Crystal, Space group, System, Method, Result
LiYbSb, No. 62, -, r2SCAN, ρλ figure of merit along the worst transport axis 179 ×10⁻¹⁶ Ω m²
La3Mg7Pt4, No. 12, -, r2SCAN, elastic constant C46 6.7 GPa
Mn6RuIr, No. 83, -, r2SCAN, net spin moment 0.00 μB/atom
Na3Au(S2O3)2·2H2O, No. 14, -, HSE06, theoretical min. direct gap 4.58 eV; bandgap calculated with spin–orbit coupling (SOC) 4.46 eV; theoretical minimum vertical band gap in the presence of SOC 4.46 eV
Ag2In2SiSe6, No. 9, -, r²SCAN+rVV10, splitting of the top two valence bands 0.08 eV
Nb2WCo9, P4/mmm, -, r2SCAN, CIELAB lightness L* 85; colour parameter a* 0.00; b* coordinate in CIELAB colour space -1; metric chroma C*_ab 1
K2BeO2, No. 14, -, r2SCAN, V_zz(Be) 1.23 ×10²¹ V/m²; Be-site field-gradient asymmetry parameter 0.52; magnitude of the Be quadrupole coupling constant 1.57 MHz; highest nuclear quadrupole resonance frequency of beryllium 0.818 MHz
C7H3N4I, No. 4, -, r²SCAN+rVV10 shifted to the HSE06 gap, refractive index n (λ → ∞) 1.95; high-frequency dielectric constant 3.82; refractive index n (λ = 589 nm) 2.05; zero-frequency electronic birefringence Δn(0) 0.452; optical anisotropy Δn (589 nm) 0.532; V_d 13
MgIrPdZn, Pmmm, -, r2SCAN, Ir 5d partial density of states at the Fermi level per eV per Ir atom 0.43; Pd 4d partial density of states at the Fermi level per eV per Pd atom 0.14; Zn 3d partial density of states at the Fermi level per eV per Zn atom 0.014
Li2ThSnCl8, No. 2, 119Sn Mössbauer parameters, r²SCAN+rVV10, δ(Sn) relative to CaSnO3 or SnO2 4.35 mm/s; quadrupole splitting (QS) at the Sn site 0.84 mm/s; V_zz(Sn) -9.37 ×10²¹ V/m²; Sn-site field-gradient asymmetry parameter 0.74
AuGeF6, P-1, -, r²SCAN+rVV10, mean net atomic charge of Au from Bader analysis 1.31 e; mean net atomic charge of Ge from Bader analysis 2.79 e; mean net atomic charge of F from Bader analysis -0.68 e
Ag2BeSnSe4, I-4, -, r²SCAN+rVV10, elastic constant C11 78.3 GPa; elastic constant C12 53.1 GPa; elastic constant C13 51.2 GPa; elastic constant C33 66.2 GPa; elastic constant C44 16.8 GPa; elastic constant C66 27.0 GPa
NbPtAuZn, No. 99, -, r2SCAN, Zn 3d orbital occupancy per atom 10; normalized first moment of the occupied Zn 3d projected density of states about E_F -7.78 eV
Ti2N, No. 164, -, r2SCAN, unscreened Drude plasma frequency ħω_p 3.68 eV; lowest bulk plasmon energy 16.28 eV; solar absorptance of an opaque sample 48 %; T_vis of a 10 nm film 26 %; energy width ΔE of the hyperbolic window 0.00 eV; mean imaginary part of the interband dielectric function from 800 to 2500 nm 25
BaFeN2, C2/c, -, r2SCAN, elastic constant C44 11.8 GPa; elastic constant C55 40.7 GPa; elastic constant C66 22.9 GPa; elastic constant C15 16.6 GPa; elastic constant C25 3.9 GPa; elastic constant C35 -34.0 GPa
LaPuNIBr2, No. 12, -, r²SCAN+rVV10 shifted to the HSE06 gap, theoretical absorption onset relative to the band gap 0.00 eV; direct optical absorption onset E_onset at 10 μm⁻¹ 2.96 eV; direct optical absorption coefficient α at λ = 589 nm 0.00 per μm; ideal PCE at 0.5 μm absorber thickness (direct transitions only) 12.6 %
Hf4RuRh3, No. 139, -, r2SCAN, ρλ figure of merit along the worst transport axis 9.75 ×10⁻¹⁶ Ω m²
PdBi2, Fm-3m, -, r²SCAN+rVV10, unscreened Drude plasma frequency ħω_p 5.86 eV; lowest bulk plasmon energy 14.24 eV; plasmonic figure of merit −ε′/ε″ at 633 nm 0.35; solar absorptance of an opaque sample 28 %; T_vis of a 10 nm film 18 %; mean imaginary part of the interband dielectric function from 800 to 2500 nm 50
Pb4CdF10, No. 166, -, r²SCAN shifted to the HSE06 gap, refractive index n (λ → ∞) 1.77; high-frequency dielectric constant 3.12; refractive index n (λ = 589 nm) 1.79; zero-frequency electronic birefringence Δn(0) 0.006; optical anisotropy Δn (589 nm) 0.007; V_d 39
MgAl2Si6O16, No. 1, -, r2SCAN, effective hole mass at 2 degrees from the direction perpendicular to the a–c plane 7.0 mₑ; hole mass along the a-axis 14 mₑ
ScCo2P2, No. 139, -, r2SCAN, NN Co–P separation 2.19 angstrom; NN Sc–P separation 2.87 angstrom
Sc3Hf2Cu3, No. 71, -, r2SCAN, ħω_p 3.39 eV; r.m.s. Fermi speed 2.88 ×10⁵ m/s; product of resistivity and mean free path 13.8 ×10⁻¹⁶ Ω m²; smallest intraband plasma frequency 2.74 eV; maximum Drude plasma frequency 3.99 eV; ρ_0λ along the best axis 11.5 ×10⁻¹⁶ Ω m²
Ca3Ag4Zn2, C2/m, -, r2SCAN, ⟨V_Bader⟩(Ca) 14.9 Å³; ⟨V_Bader⟩(Ag) 29.0 Å³; ⟨V_Bader⟩(Zn) 21.7 Å³
Rh4Pd5Si4, No. 87, -, r2SCAN, NN Rh–Si separation 2.37 angstrom; NN Pd–Si separation 2.52 angstrom